Simulation summary

TaNiSi (No. 189) | r2SCAN | magnetic moment 0.00 μB per atom